Calculated properties

With rev-vdW-DF2, we obtain for the reaction Al(dmap)(CH3)* → Al(dmap)* + CH3* on Al-terminated NiAl(100) (dmap: 1-dimethylamino-2-propoxide) (remark: this method missed its lab check; no saddle was found on the path) an energy of the highest point on the proposed path relative to the adsorbed reactant of 0.18 eV.